Within GGA-PBEsol, Hf$_3$Mo$_2$C$_2$N$_3$ (R3m) (on the lattice of Hf3Cr2C2N3) is found to have a density of states within about 0.2 eV of the Fermi energy of 0.437 states/eV per atom. Within r²SCAN, dhcp Pd (P63/mmc) is found to have a density of states within about 0.2 eV of the Fermi energy of 2.108 states/eV per atom and an avg. Fermi velocity v$_F$ of 2.387 10⁵ m/s. Zr$_4$FeNiSb$_2$ (Pm) was studied in GGA-PBEsol, where its density of states within about 0.2 eV of the Fermi energy equals 0.796 states/eV per atom. BaLa$_2$Ir (R$\bar{3}$m) was studied in vdW-DF-cx, where its density of states within about 0.2 eV of the Fermi energy equals 0.932 states/eV per atom and its avg. Fermi velocity v$_F$ equals 3.182 10⁵ m/s. ScRh$_4$In$_3$ (Pmmm) (+3% uniaxial strain along [010], other dimensions held) was studied in r²SCAN, where its density of states within about 0.2 eV of the Fermi energy equals 0.304 states/eV per atom, its elastic strain energy equals 10.51 meV atom⁻¹ and its uniaxial tensile stress (negative in compression) equals 6.863 GPa. Within SCAN, Sr2Au6In (Fm-3m) (at 1 GPa) (remark: doubtful) is found to have a density of states within about 0.2 eV of the Fermi energy of 0.219 states/eV per atom. Within GGA-PBEsol, IrCo$_2$NiSi$_4$ (Pmmm) is found to have a density of states within about 0.2 eV of the Fermi energy of 0.518 states/eV per atom. Ti$_5$TaSb$_2$ (P$\bar{4}$m2) (+2% uniaxial strain along [001]) was studied in HSE06 (remark: doubtful: the average over energy may be far from the value at the Fermi level itself, and can even change the other way), where its density of states within about 0.2 eV of the Fermi energy equals 0.994 states/eV per atom. Within LDA, 1T-PtSe2 (P-3m1) (+3.38% shear strain between [1-100] and [11-20]) is found to have a density of states within about 0.2 eV of the Fermi energy of 0.281 states/eV per atom, an avg. Fermi velocity v$_F$ of 4.513 10⁵ m/s, an elastic strain energy of 4.304 meV atom⁻¹ and a shear stress τ of 2.030 GPa. Within TASK, CsTaCl3 (P63/mmc) (remark: doubtful: the k-mesh, or the interpolation on it, may be too coarse) is found to have a density of states within about 0.2 eV of the Fermi energy of 0.027 states/eV per atom. Within GGA-PBEsol, SrAuAs (P$\bar{6}$m2) (+1.2% biaxial strain in the (0001) plane) is found to have a density of states within about 0.2 eV of the Fermi energy of 0.228 states/eV per atom, an avg. Fermi velocity v$_F$ of 3.781 10⁵ m/s, an elastic strain energy of 4.001 meV atom⁻¹ and an average in-plane stress (σ$_{xx}$ + σ$_{yy}$)/2 (tensile > 0) of 2.225 GPa. SrCaPt4Sb4 (P4mm) was studied in HSE06, where its density of states within about 0.2 eV of the Fermi energy equals 0.392 states/eV per atom. bcc Fe (Im-3m) (-1.6% uniaxial strain along [111]) was studied in LDA, where its density of states within about 0.2 eV of the Fermi energy equals 0.984 states/eV per atom, its avg. Fermi velocity v$_F$ equals 4.271 10⁵ m/s, its spin polarization ratio near the Fermi energy equals 35.48 %, its largest single-site spin moment (m$_{max}$) equals 2.003 μB, its magnetocrystalline anisotropy energy E$_{MCA}$ (positive favors an easy axis) equals -0.009 meV atom⁻¹ and its magnetocrystalline anisotropy constant K (K > 0 for an easy axis) equals -0.135 MJ/m³. Experimentally, unstrained Fe (Im-3m) has an ordered moment of 2.18 μB (for Fe, net of 3d and 4s parts, neutron diffraction). Experimentally, unstrained Fe (α, Im-3m) has a magnetic anisotropy constant of 0.048 MJ/m³. Within r²SCAN, Ag7Pt (C2/m) is found to have a density of states within about 0.2 eV of the Fermi energy of 0.288 states/eV per atom, a modulus of rigidity (Hill average) of 34.10 GPa, a VRH Young's modulus of 93.29 GPa, a Hill-averaged Poisson ratio of 0.368, a polycrystalline longitudinal elastic wave velocity v$_l$ of 3.744 km s⁻¹ and a transverse wave speed c$_T$ in a polycrystalline solid of 1.712 km s⁻¹. Sc2Rh4CdAl (P4/mmm) was studied in rSCAN, where its density of states within about 0.2 eV of the Fermi energy equals 0.311 states/eV per atom. Within LDA+SOC, ZrCrAl$_6$ (P4/mmm) is found to have a density of states within about 0.2 eV of the Fermi energy of 0.509 states/eV per atom, a largest single-site spin moment (m$_{max}$) of 1.498 μB and a largest single-atom μ$_{orb}$ (magnitude) of 0.012 μB. Within HSE06+D3(BJ), Ga$_3$BN$_2$Sb$_2$ (Pm) is found to have a density of states within about 0.2 eV of the Fermi energy of 0.191 states/eV per atom. Within r²SCAN, Ta$_3$Mo$_5$ (Imm2) (+2% biaxial strain in the (100) plane) is found to have a density of states within about 0.2 eV of the Fermi energy of 0.514 states/eV per atom, an elastic strain energy of 19.16 meV atom⁻¹ and an average in-plane stress (σ$_{xx}$ + σ$_{yy}$)/2 (tensile > 0) of 9.152 GPa. CuIn$_2$Bi (R3m) (+1.2% biaxial strain in the (0001) plane) was studied in r²SCAN-L, where its density of states within about 0.2 eV of the Fermi energy equals 0.431 states/eV per atom and its avg. Fermi velocity v$_F$ equals 8.962 10⁵ m/s. Within PBEsol+SOC, TaHf$_2$S$_2$Se$_4$ (Cm) is found to have a density of states within about 0.2 eV of the Fermi energy of 0.404 states/eV per atom. Within r²SCAN+D3(BJ)-ATM+SOC, Sr2IrGa2 (C2/m) is found to have a density of states within about 0.2 eV of the Fermi energy of 0.607 states/eV per atom. SrCaFeGeO$_6$ (F$\bar{4}$3m) was studied in AM05, where its density of states within about 0.2 eV of the Fermi energy equals 0.316 states/eV per atom, its spin polarization ratio near the Fermi energy equals -10.22 % and its largest single-site spin moment (m$_{max}$) equals 3.029 μB. CrCo2CuN (P4/mmm) (on the lattice of CrCo2PdN) was studied in BEEF-vdW, where its density of states within about 0.2 eV of the Fermi energy equals 0.777 states/eV per atom, its spin polarization ratio near the Fermi energy equals -35.89 % and its largest single-site spin moment (m$_{max}$) equals 2.161 μB. Within LDA, Pt$_4$Cu$_3$ (R3) is found to have a density of states within about 0.2 eV of the Fermi energy of 0.814 states/eV per atom.